crystal, case, method, remark, ⁷¹Ga quadrupolar coupling constant C_Q [MHz]
"InGaZnO4 (amorphous, low density, 4.75 g/cm³)", "Ga atom (bonded to 4 O; 3.09 Å from the defect) at interstitial H (charge -1; as H on metal; nearest metals Ga at 1.7 Å, Zn at 1.8 Å, Ga at 3.1 Å, In at 3.4 Å and In at 3.5 Å)", HSE06 on r²SCAN geometries, such values missed their lab check; a learned potential made the glass; usually not the lowest form at this charge, 21.9